DFT results

At the PBEsol level, the band of the bend of SiH bonded to Ge and two Si (2 modes per cell) beside the reacting site before the step SiH4(g) → SiH3* + H* (at two bonded surface atoms (bare Ge and bare Ge)) on otherwise hydrogen-covered silicon (110) face (lateral cell size 1.3 nm²) (remark: not checked against measurements) shows a per-cell infrared absorption intensity for light polarized normal to the surface of 0.9 km/mol.

At the DD-RSH-CAM level, Ca on Ge's site in cristobalite-like GeSe2 (I-42d) shows a Ca–Se nearest-neighbour bond length for charge 0 of 2.75 Å, an off-centre displacement of the Ca atom at charge 0 of 1.94 Å, a Ca–Se nearest-neighbour bond length for charge -2 of 2.77 Å and an off-centre displacement of the Ca atom at charge -2 of 0.03 Å.

At the r2SCAN level, Si3Ge (P-4m2) with Tl on 4.17% of the Si sites (1.5×10²¹ cm⁻³) (ordered alloy, periodic array of neutral dopants, site beside 2 Si and 2 Ge, at the undoped r2SCAN lattice, site symmetry mm2, no spin-orbit coupling) (remark: not checked against measurements) shows a computed undoped band-gap energy Eg0 of 0.553 eV.

According to DD-PBE0 on HSE06 geometries, a nearest-neighbor C_O–Cl_O pair in β-gallium sesquioxide (C2/m, monoclinic) (charge 0, spin 1/2, on the O site with 3 Ga at a mean 1.91 Å and the O site with 4 Ga at a mean 2.01 Å, about Cs symmetry, nucleus: Cl with 3 Ga at 2.21 to 2.49 Å, part of the defect, 2.92 Å from the atom with the most spin) (remark: this charge is never the stable one; the isotropic part lacks core polarization) has an isotropic hyperfine parameter A_iso of chlorine-35 of 1.54 MHz and a ³⁵Cl dipolar hyperfine constant T (A∥ = a_iso + 2T) of 2.38 MHz.

At the BEEF-vdW on rev-vdW-DF2 geometries level, an ordered monolayer of the alcohol C8H18O (R-OH → RO* + ½ H2, R = octyl) on bare Cu(100) surface (areal density 5.26 nm⁻², 2-molecule supercell) (remark: not checked against measurements) shows an average reaction energy per adsorbate (uncoated surface and gas as reference, negative = favourable) of -0.48 eV and a WF of the uncoated surface of 4.73 eV.

According to harmonic transition-state theory on optB88-vdW//rev-vdW-DF2, the loss of one F atom from adsorbed PtF₄ to the Pt(111) surface, leaving PtF₃* and F* (remark: the same calculation in rev-vdW-DF2 missed its lab check on barriers) has a log10 of the forward rate coefficient in s⁻¹ at 200 °C of 5.6, a log10 of the forward rate coefficient in s⁻¹ at 300 °C of 6.9, a log10 of the forward rate coefficient in s⁻¹ at 400 °C of 7.8 and a base-10 logarithm of the per-site reverse rate constant in s⁻¹ at 300 °C and unit coverages of 6.7.

At the harmonic transition-state theory on RPBE//rev-vdW-DF2 level, the reaction O2* → 2 O* on Ru(10-15) precovered with 2.2 tmm per nm² (1.35 nm² cell, tmm: trimethylenemethane) (remark: counts from the reactant's rearranged layer; the search may have missed a lower arrangement of the layer; any barrier to entering the layer is left out; no saddle was found on the path) shows a log10 of the unblocked reaction probability per gas-surface encounter at 300 °C (no blocking by the layer) of 0.0.

According to r²SCAN+rVV10, the band of the antisymmetric Si-O stretch of OH bonded to Si (one mode per cell) at the reacting site after the step Si-O-H* + HfCl4 → Si-O-HfCl3* + HCl (earlier: SiCl4 binds at O-H and loses Cl as HCl, then H2O replaces the grafted group's Cl with OH, releasing HCl (three times)) on hydroxylated α-cristobalite SiO₂(101) (single silanols, 4.9 OH/nm²) (lateral cell size 1.6 nm²) (remark: the product may have lower forms) has an avg. bond length (stretching bonds) of 1.619 Å, a Cartesian spring constant between the bonded atoms along the internuclear axis of 28.1 eV/Å² and a contribution of the assigned motion to the band of 79 %.

According to RPBE ΔSCF on r²SCAN+rVV10 geometries, a surface Ti atom (bonded to 5 N, and to Co and C of the adsorbate; 0.3 Å above the adsorbate-free surface's top heavy atom) beside the adsorbed product of the step CoCp(CO)2 → Co(C5H5)(CO)* + CO* on clean TiN(100) surface (areal coverage of 0.86 per square nanometer) (remark: its lab check passed, but had no case like this; the product may have lower forms) has a Ti 2p3/2 BE shift from the substrate signal of 0.30 eV.

According to LAK on r²SCAN geometries, an O atom (bonded to 1 Ga and 3 Zn; 3.76 Å from the defect) at interstitial H (charge +1; as a hydroxyl; nearest metals Ga at 2.3 Å, Zn at 2.6 Å, Zn at 2.6 Å, Ga at 3.1 Å and Zn at 3.1 Å) in a-GaZnO (Ga:Zn = 2:1) (remark: such values missed their lab check; a learned potential made the glass) has a ¹⁷O QCC (C_Q) of 3.69 MHz.

According to PBEsol, the band of the symmetric Ir-Si stretch of Si bonded to two C and two Ir (mixed with the skeletal bend at Si bonded to two C and two Ir; one mode per cell) at the reacting site after the step SiMe3* → SiMe2* + Me* (earlier: SiMe3(NMe2) dissociates at its bond to NMe2) on clean Ir(111) surface (lateral cell size 1.0 nm²) (remark: such values missed their lab check in r2SCAN+rVV10; the product may have lower forms) has a ν̃_harm of 334 cm^-1.

At the r²SCAN+rVV10 level, Pca2₁ ZrO₂ with Mg on 3.12% and Ta on 6.25% of the cation sites (unstressed, one Zr₂₉Ta₂MgO₆₄ SQS, uniform polarization inversion, polar → tetragonal → reversed polar) shows an average anion displacement during polarization switching, measured against the cations of 0.567 Å and an effective charge per anion over the polarisation reversal path of -1.98 e.

According to HSE06 on r²SCAN geometries, an In atom (bonded to 5 O; 3.03 Å from the defect) at an O vacancy (charge +2; the missing O was bonded to 3 In; nearest metals In at 2.5 Å, In at 2.6 Å, In at 3.0 Å, Zn at 3.2 Å and Zn at 3.4 Å) in In-Ga-Zn oxide (amorphous, 3:1:2 metal atomic ratio) (remark: such values missed their lab check, which had only other elements; a learned potential made the glass) has a ¹¹⁵In nuclear quadrupole coupling constant (C_Q) of 463 MHz.

At the r2SCAN level, an O atom (bonded to 4 In; 3.67 Å from the defect) at interstitial H (charge -1; as H on metal; nearest metals Zn at 1.8 Å, In at 2.0 Å, In at 2.1 Å, Zn at 2.9 Å and Zn at 2.9 Å) in a-InZnO (In:Zn = 1:2) (remark: not checked against measurements; a learned potential made the glass; usually not the lowest form at this charge; includes a lasting rearrangement of the glass; without the cell's charged background, about 0.2 eV higher per unit of positive charge; with the core hole its sign may differ) shows an initial-state O 1s binding energy relative to the average for oxygen in the defect-free film of -0.12 eV and an initial-state chemical shift of the O 1s XPS binding energy from the same atom's defect-free value of -0.03 eV.

According to r²SCAN ΔSCF on r²SCAN+rVV10 geometries, a C atom (in CO; bonded to O, and to 3 Ta of the surface) of the adsorbed product of the step W(CO)5* → W(CO)4* + CO* (earlier: W(CO)6 dissociates at its bond to CO) on clean Ta(110) surface (areal coverage of 0.81 per square nanometer) (remark: its lab check passed, but had no case like this; the product may have lower forms) has a C 1s binding energy (referenced to the Fermi level, calibrated to one measured line) of 283.79 eV.

At the r2SCAN level, a Ga atom (bonded to 4 O and 1 H; to 4 O without the defect; 1.75 Å from the defect) at interstitial H (charge -1; as H on metal; nearest metals Zn at 1.6 Å, Ga at 1.7 Å, Ga at 3.0 Å, Ga at 3.1 Å and Ga at 3.6 Å) in a-GaZnO (Ga:Zn = 5:1) (remark: not checked against measurements; a learned potential made the glass; usually not the lowest form at this charge; without the cell's charged background, about 0.2 eV higher per unit of positive charge; with the core hole its sign may differ) shows an initial-state Ga 1s binding energy relative to the average for gallium in the defect-free film of 0.11 eV and an initial-state chemical shift of the Ga 1s XPS binding energy from the same atom's defect-free value of -0.27 eV.

At the r²SCAN molecular dynamics level, the recoil ejection of ZnBr from the surface of rearranged form of amorphous InGaZnO4 with OH, then modified (OH replaced by Br: 6.9 per nm²) (kick along the outward normal to the group ZnBr as a whole with ligands that it shared with its neighbours, which has 2 Zn-O, 1 Zn-Br, 1 Br-In and 1 Br-Zn bonds to the surface and whose Zn lies 1.66 Å below the highest atom, 1.16 nm² cell at 0 K, one trajectory after a recoil of 4.775 eV) (remark: may be off, as the trajectory didn't conserve energy well; a learned potential made the glass) shows an increase in potential energy at t = 218.04 fs of 2.72 eV, an increase in potential energy at t = 269.03 fs of 2.78 eV, an increase in potential energy at t = 326.03 fs of 2.98 eV, an increase in potential energy at t = 371.03 fs of 2.97 eV, an increase in potential energy at t = 449.03 fs of 2.79 eV and an increase in potential energy at t = 524.03 fs of 3.46 eV.

At the HSE06 level, a nearest-neighbor Y_Al–Nᵢ pair in 2H-aluminium nitride (charge +1, spin 1, about C1 symmetry, nucleus: Al with 4 N at 1.81 to 1.86 Å, 1.81 Å from the atom with the most spin) (remark: the isotropic part lacks core polarization) shows an isotropic component of the aluminum-27 hyperfine interaction of 9.48 MHz and an axial part b of the aluminum-27 hyperfine interaction (A∥ = A_iso + 2b) of 3.98 MHz.

At the HSE06-D3(BJ)//r²SCAN+rVV10 level, the etch step (*Ge)SiHCl2 + H(g) → *Ge• + SiH2Cl2(g) (H• breaking the last Si-Ge back bond, from the Si side) on Ge(111) terminated with one H per outermost Ge atom (lateral cell area of 1.25 nm²) (remark: not checked against measurements) shows an adsorption energy before reaction (negative if bound) of 0.00 eV and a reaction energy from the separated reactants to the separated products, at the best site found of -0.81 eV.

According to r2SCAN, o-HfO₂ (Pca2_1) anion-doped with S on 3.12% of the anion sublattice (stress-free Hf₃₂O₆₂S₂ supercell, uniform polarization switching with interchange of the polar and nonpolar layers) (remark: not checked against measurements) has a ferroelectric switching barrier of 66.8 meV per formula unit, an E_reversed − E_initial (dopants fixed in place) of 34.7 meV per formula unit and a half of the polarisation reversal 2P_s along the c-axis of 52.3 μC cm⁻².

According to r²SCAN+rVV10 on rescaled r²SCAN geometries, a Clᵢ center in tungsten silicide (I4/mmm, tetragonal) (in equilibrium with HCl and H₂ at 1 bar each, compound phases excluded) (remark: not checked against measurements) has a log10 of the chlorine solubility (atoms per host atom) at 100 °C of -137.0, a log10 of the chlorine solubility (atoms per host atom) at 400 °C of -78.3 and a log10 of the chlorine solubility (atoms per host atom) at 800 °C of -51.0.

According to r2SCAN, Bi on As's site at the Ga core of the perfect 60° dislocation in gallium monoarsenide (F4̄3m, cubic) (Burgers vector 1/2⟨110⟩, line along ⟨110⟩, glide plane (111), core structure: glide set, with a 5/7 ring and a single period, one defect per 16.0 Å of line) (remark: this method missed its lab check in Si) has a binding energy to the dislocation (positive = attractive) at a Fermi level 0.16 eV above the VBM of 0.81 eV and a binding energy to the dislocation (positive = attractive) at a Fermi level 0.72 eV above the VBM of 0.81 eV.

According to transition-state theory with Eckart tunneling on PBE0-D3(BJ)//ωB97X-D3(BJ), the protolytic cleavage of a ligand from TaCl₅ by CH₃C(O)OH yielding Ta(CH₃C(O)O)Cl₄ and HCl in the gas phase (remark: the same calculation in ωB97M-V missed its lab check on rates; part of the path wasn't followed, so the barrier may be higher; overstated, as the saddle lies below the reactants) has a decadic logarithm of the reaction rate constant in cm³ per molecule per second at 100 °C in the high-pressure limit of -14.3, a decadic logarithm of the reaction rate constant in cm³ per molecule per second at 200 °C in the high-pressure limit of -14.2, a decadic logarithm of the reaction rate constant in cm³ per molecule per second at 300 °C in the high-pressure limit of -14.1 and a decadic logarithm of the reaction rate constant in cm³ per molecule per second at 400 °C in the high-pressure limit of -14.0.

At the r2SCAN level, a Si dangling bond (backed by two Si and one Ge, a centre of the Pb family) near the interface of SiO₂/Si₀.₇₅Ge₀.₂₅(001) strained to Si (0.9 Å into the Si0.75Ge0.25 from interface 1, total charge 0, reaction: Si-F + H2O → Si-OH + HF) (remark: one path at one site in one model; the reactants have a lower arrangement; not checked against measurements) shows a ΔEIS relative to a lone neutral passivated DB and H₂O gas of -0.03 eV.